Simulation summary

calcium magnesium sulfide (CaMg<sub>3</sub>S<sub>4</sub>) (space group Pmn2<sub>1</sub>, No. 31); r2SCANh; calculated E<sub>g</sub>: 4.49 eV
Ni2MnReO6 (space group R3); r2SCAN meta-GGA; calculated E<sub>g</sub>: 0.45 eV
barium calcium arsenide (Ba<sub>2</sub>CaAs<sub>2</sub>) (space group Cmc2<sub>1</sub>, No. 36); DFT (PBE); calculated E<sub>g</sub>: 0.98 eV
iron scandium oxide (FeScO<sub>2</sub>) (space group R-3m, No. 166); r2SCAN+U; calculated E<sub>g</sub>: 0.00 eV
Li<sub>3</sub>SbS<sub>4</sub> (space group I-42m, No. 121); HSE06 hybrid DFT; calculated E<sub>g</sub>: 3.33 eV
Li2TiN2 (space group P42/nmc); r2SCAN meta-GGA; calculated E<sub>g</sub>: 2.15 eV
ordered Cs<sub>0.5</sub>Rb<sub>0.5</sub>Te (space group P4/mmm, No. 123); HSE06 hybrid DFT; calculated E<sub>g</sub>: 0.68 eV
BaSrScNbO6 (space group I-4); an optimally tuned hybrid with spin-orbit coupling; calculated E<sub>g</sub>: 4.94 eV
potassium calcium zirconium selenide (K<sub>2</sub>CaZrSe<sub>4</sub>) (space group C2/c, No. 15); HSE06 hybrid DFT; calculated E<sub>g</sub>: 2.44 eV
Mg<sub>2</sub>H(BH<sub>4</sub>)<sub>3</sub> (space group R32, No. 155), start: r²SCAN; GW (G₀W₀@r2SCAN); calculated E<sub>g</sub>: 9.48 eV
calcite-type AlBO<sub>3</sub>; TASK; calculated E<sub>g</sub>: 8.26 eV
samarium silver telluride (SmAgTe<sub>2</sub>) (space group P-3m1, No. 164); r2SCAN meta-GGA (remark: 4f levels left out); calculated E<sub>g</sub>: 0.77 eV
magnesium vanadium oxide (MgV<sub>3</sub>O<sub>6</sub>) (space group P-1, No. 2); r2SCAN+D3; calculated E<sub>g</sub>: 0.00 eV
CaAgBr3 (space group P-3m1); DD-r2SCANH with spin-orbit coupling; calculated E<sub>g</sub>: 4.24 eV
lithium manganese molybdenum oxide (LiMnMo<sub>2</sub>O<sub>8</sub>) (space group P-1, No. 2); r2SCAN+U; calculated E<sub>g</sub>: 1.80 eV
hafnium oxide (HfO<sub>2</sub>) (space group P4/nmm, No. 129); HSE06 hybrid DFT; calculated E<sub>g</sub>: 4.59 eV [observed: HfO2 (phase not stated): band gap = 6.07 eV]
Sr<sub>3</sub>Sc<sub>2</sub>O<sub>5</sub>Cl<sub>2</sub> (space group I4mm, No. 107); HSE06 hybrid DFT; calculated E<sub>g</sub>: 4.54 eV
BeB<sub>2</sub>S<sub>4</sub> (space group I-4, No. 82); DD-RSH-CAM; calculated E<sub>g</sub>: 3.55 eV
TlSr2VO6 (space group P21/c); DD-r2SCANH with spin-orbit coupling; calculated E<sub>g</sub>: 2.73 eV
Cs3CdBr5 (space group I4/mcm); DD-r2SCANH with spin-orbit coupling; calculated E<sub>g</sub>: 5.88 eV
SrHgO2 (space group P63/mmc); r2SCAN meta-GGA; calculated E<sub>g</sub>: 2.96 eV
Mn<sub>3</sub>S<sub>3</sub>·2H<sub>2</sub>O (space group C2, No. 5); r2SCAN+rVV10; calculated E<sub>g</sub>: 1.90 eV
Cs<sub>2</sub>UPoO<sub>6</sub> (space group Fm-3m, No. 225); HSE06 hybrid DFT; calculated E<sub>g</sub>: 2.99 eV
K3BeH5 (space group I4/mcm); DD-RSH-CAM; calculated E<sub>g</sub>: 6.92 eV